Computed values

With r2SCAN with HSE06 band edges, we obtain for As at the Sn position in Ta₂FePtSn₂ (I-42d, No. 122) (remark: further charges may be stable) a (+/0) CTL above the VBM of 1.40 eV and a (+/0) CTL below the CBM of 0.01 eV.
Calculations on the H interstitial in K₄SnO₄ (P-1, No. 2) with DD-RSH-CAM (remark: further charges may be stable) yield a (+/-) CTL above the VBM of 5.28 eV and a (+/-) CTL below the CBM of 1.11 eV.
With HSE06, we obtain for an Y-on-Ca antisite in CaY₂S₄ (Pnma, No. 62) (remark: further charges may be stable) a (+/0) CTL above the VBM of 2.43 eV and a (+/0) CTL below the CBM of 0.03 eV.
With r2SCAN+rVV10 with HSE06 band edges, we obtain for the H interstitial in ordered SnTe₀.₅S₁.₅ (C2/m, No. 12) a (+/0) CTL above the VBM of 1.03 eV and a (+/0) CTL below the CBM of 0.03 eV.
With r2SCAN+rVV10 with HSE06 band edges, we obtain for Mg at the Ga position in CuAu-type In₀.₅Ga₀.₅As a (0/-) CTL above the VBM of 0.02 eV and a (0/-) CTL below the CBM of 0.68 eV.
Calculations on Sr at the Cs position in CsNaTe (P4/nmm, No. 129) with r2SCAN+rVV10 with HSE06 band edges yield a (+/0) CTL above the VBM of 2.84 eV and a (+/0) CTL below the CBM of 0.06 eV.
Calculations on Cl at the O position in CaGeO₃ perovskite (Pnma, No. 62) (Wyckoff site 4c, atomic coordinates 0.49, 0.25, 0.57) with r2SCAN with HSE06 band edges yield a (+/0) CTL above the VBM of 3.86 eV and a (+/0) CTL below the CBM of 0.02 eV.
With HSE06, we obtain for Sc on Si's site next to a vacancy of Si in 4H-SiC (P63mc) (remark: Sc_Si–v_Si(0) can rearrange into a lower defect; the host may rearrange around Sc_Si–v_Si(0); Sc_Si–v_Si(-1) can rearrange into a lower defect; Sc_Si–v_Si can rearrange into a lower defect) a (0/-) CTL above the VBM of 1.16 eV and a (0/-) CTL below the CBM of 1.98 eV.